First-principles data

DFT-PBEsol predicts that a MgO/CaO superlattice (rock salt, (111) orientation) (2/2 cation-layer stacking, stress-free) (remark: not checked against measurements) has a total energy minus that of 0.5 rock-salt MgO + 0.5 rock-salt CaO of 159.9 meV per formula unit.